According to DFT (r2SCAN), a Cd interstitial in Ta4N3 in No. 139 (vacancy-ordered rock-salt structure) has a Bader charge on Cd of -0.82 e, a Cd magnetic moment of 0 μB, a trace of the relaxation volume tensor of 18.7 Å^3, a closest Cd-Ta contact of 2.45 Å and a closest Cd-N contact of 3.06 Å. According to DFT (r2SCAN), a Cd-for-Si substitution in Ti3SiC2 in No. 194 has a Bader charge on Cd of -0.70 e, a Cd magnetic moment of 0 μB, a trace of the relaxation volume tensor of 8.1 Å^3, a closest Cd-Ti contact of 2.77 Å and a closest Cd-Si contact of 3.02 Å. According to DFT (r2SCAN), cleavage along a (111) plane doped with Cd at Rh sites in Rh in No. 225 (4.0 Cd per nm² or 1 per 4 primitive cells of the plane, neutral cell, cut between atomic planes 2.19 Å apart, with Cd in the crystal before cleaving) (remark: r2SCAN probably overstates the clean faces' magnetism) has a Bader charge on Cd of 0.51 e, a closest Cd-Rh contact of 2.687 Å and an out-of-plane expansion at the sheet of 0.12 Å. According to DFT (r2SCAN), a Cd-for-Ti substitution in TiTaN2 in No. 141 (an ordered alloy) has a Bader charge on Cd of 1.14 e, a Cd magnetic moment of 0 μB, a trace of the relaxation volume tensor of 7.7 Å^3 and a closest Cd-N contact of 2.27 Å. At the DFT (r2SCAN) level, vacancy-mediated migration of Cd in HfC in No. 225 (on C's site, paired with a vacancy of C) shows a QB(Cd, TS) from Bader charge analysis of -0.46 e, a μ(Cd) at the transition state of 0 μB, a defect relaxation volume in the saddle-point configuration of 23.1 Å^3, a shortest Cd-C interatomic distance at the saddle point of 2.29 Å and a shortest Cd-Hf interatomic distance at the saddle point of 2.57 Å. At the r2SCAN+rVV10 level, one Cd atom on free-standing monolayer 1H-WS2 with a vacancy of one W and all its six S neighbours (where it lands) shows a Bader charge on the Cd atom of 0.02 e, a Hirshfeld magnetic moment of Cd of 0.04 μB, a total magnetic moment of 2 μB and a shortest Cd–W distance d_min of 3.03 Å. According to DFT (r2SCAN), a F-for-Te substitution in CdTe (charge +1, atom: Cd with 1 F at 2.22 Å and 3 Te at 2.82 to 2.89 Å, 2.2 Å from the defect) has a ground-state Bader charge of Cd of 0.81 e and a defect-induced change in the Bader charge on cadmium of 0.21 e. According to DFT (r2SCAN), a Cd-for-Ti substitution in TiB2 in No. 191 has a Bader charge on Cd of 0.78 e, a Cd magnetic moment of 0 μB, a trace of the relaxation volume tensor of 6.7 Å^3, a closest Cd-B contact of 2.44 Å and a closest Cd-Ti contact of 3.02 Å. According to DFT (r2SCAN), a single additional Cd atom in WN in No. 221 (having taken the site of one W, which it pushed off) has a Bader charge on Cd of 0.85 e, a Cd magnetic moment of 0 μB, a trace of the relaxation volume tensor of 13.3 Å^3 and a closest Cd-N contact of 2.16 Å. According to DFT (r2SCAN), a Cd-for-Al substitution in NiAl in No. 221 has a Bader charge on Cd of -0.03 e, a Cd magnetic moment of 0 μB, a closest Cd-Ni contact of 2.59 Å and a closest Cd-Al contact of 2.87 Å.